{"formula": "Pb2GeSiO8", "sg": "Pm", "xc": "MACE-MPA-0 (machine-learned potential)", "Voigt–Reuss–Hill shear modulus [GPa]": 74.74, "E_VRH [GPa]": 192.9, "ν_VRH": 0.291, "longitudinal acoustic velocity (polycrystalline average) [km/s]": 5.761, "polycrystalline transverse sound velocity [km/s]": 3.130, "Debye temperature derived from elastic moduli [K]": 458.4}
{"formula": "tetragonal WSi2", "sg": "I4/mmm", "xc": "DFT-PBE", "mass per unit volume [g/cm^3]": 9.717, "mean NN distance [Å]": 2.612, "cell length a [Å]": 3.229, "c [Å]": 7.868, "shortest interatomic distance involving W [Å]": 2.628, "experiment": "density 9870 kg/m³ (C11b), a = 3.22, c = 7.87 Å (body-centered tetragonal, X-ray diffraction)"}